| Crystal | Symmetry | Case | Method | Remark | Result |
|---|---|---|---|---|---|
| amorphous In-Ga-Zn oxide (In:Ga:Zn = 3:2:1) | - | O atom (bonded to 4 In; 3.22 Å from the defect) at an O vacancy holding one H (charge -1; as H on metal; the missing O was bonded to 2 In, 1 Ga and 1 Zn; nearest metals Ga at 2.1 Å, In at 2.1 Å, Zn at 2.5 Å, In at 2.5 Å and In at 3.6 Å) | r²SCAN | not checked against measurements; a learned potential made the glass; metals trap two of the electrons, and in HSE06 such forms are almost never as stable as charge +1; includes a lasting rearrangement of the glass; without the cell's charged background, about 0.2 eV higher per unit of positive charge; with the core hole its sign may differ | initial-state O 1s core-level binding energy shift relative to the O average in the defect-free film -0.59 eV; change in the atom's initial-state O 1s binding energy on introducing the defect -0.13 eV |
| bare Si(100), with buckled dimers (p(2×2)) | - | band of the Hf-Cl stretch of Cl bonded to Hf (the higher in wavenumber of 2 such; one mode per cell) at the reacting site before the step HfCl3* → HfCl2* + Cl* (earlier: HfCl4 dissociates at its bond to Cl), 1.2 nm² cell | GGA-PBEsol | - | bond length averaged over the stretching bonds 2.292 Å |
| TiSi2 | Cmcm | La diffusion by exchange with a vacancy, Si-site substitution plus Si vacancy, a < c < b cell convention | r²SCAN | - | QTAIM charge of La in the ground-state configuration 0.89 e; La magnetic moment in the lowest-energy configuration 0 μ_B; defect relaxation volume in the ground state 13.0 Å³; shortest La-Ti distance in the lowest-energy state 2.66 Å; shortest La-Si distance in the lowest-energy state 2.88 Å |
| OH-terminated amorphous SiO2 (4.1 OH nm⁻²) | - | C atom (in a molecule with no bond to the surface; bonded to 3 H and C; one of 3 alike) of intact adsorbed tBuOH, at a coverage of 0.69/nm² | PBEsol ΔSCF on r²SCAN+rVV10 geometries | its lab check passed, but had no case like this; one small patch, and a learned potential made the glass; the surface is metastable, as it has a lower form | binding energy Eb of the carbon 1s level with respect to the vacuum level of the surface without adsorbates (calibrated to one measured line) 290.39 eV |
| monoclinic HfO2(001) after amination, bearing bridging NH2 at 3.8 nm⁻² and bridging OH at 3.8 nm⁻² | - | band of the bend of OH bonded to two Hf (the lower in wavenumber of 2 such; one mode per cell) at the reacting site before the step N-H* + SiMe3(NMe2) → N-SiMe3* + HNMe2, 1.1 nm² supercell | rev-vdW-DF2 | such values missed their lab check in r2SCAN+rVV10 | wave number (harmonic) 834 cm⁻¹ |
| O_i point defect near the interface of a-HfO2 on a-Al2O3 | - | at a depth of 5.8 Å in amorphous HfO2 from interface 1, bonded to 3 Hf + 1 O for q = +2 and to 4 Hf for q = -2 | r²SCAN | one site in one model; a metastable level in HSE06; the glass itself may hold the carrier; the same calculation in HSE06 missed its lab check | defect level (+2/+1) above EV of a-HfO2 0.31 eV; defect level (+1/0) above EV of a-HfO2 0.19 eV |
| HO2⁻-mediated Ge–Ge bond oxidation of the Ge model cluster GeH2(GeH3)–GeH3 in water | - | oxidation by a one-step mechanism, 1 mol dm⁻³ etchant, 2 explicit water molecules added | ωB97M-V/SMD//B3LYP-D4 | this method missed its lab check; ωB97M-V's barriers for Ge and SiGe are far above those from measured etch rates | ΔG‡ component at 25 °C from the electronic energy in vacuum -26.6 kJ/mol; continuum solvation contribution to the Gibbs energy of activation at 25 °C 94.2 kJ/mol; ZPE part of the Gibbs barrier (25 °C) 3.2 kJ/mol; thermal enthalpy contribution to the Gibbs free energy of activation at 25 °C 1.0 kJ/mol; entropic contribution (−TΔS‡) to the Gibbs free energy of activation at 25 °C 50.1 kJ/mol |
| H_i defect in amorphous Sn-Zn oxide, cation ratio Sn:Zn = 1:1 | - | H in a hydroxyl, charge state q = -1, hydroxyl O attached to Zn at 1.98 Å and to Sn at 2.12 Å, next O 1.85 Å from this H | r²SCAN | a learned potential made the glass; this method's wavenumbers just missed their lab check | O-H stretching vibration wavenumber without anharmonic correction 3420 cm⁻¹; R_O-H 0.981 Å; Bader atomic charge of H 0.60 e |